First-principles data

formula & symmetry & functional & maximum spin magnetic moment on a single atom [μB] & experiment \\
\hline
BiFeO3 & P4mm & DFT-LDA & 3.571 & BiFeO3 (R3c): ordered moment 3.75 μB (for Fe) \\
Cs$_{4}$CrO$_{4}$ & No. 15 & r²SCAN & 1.850 & - \\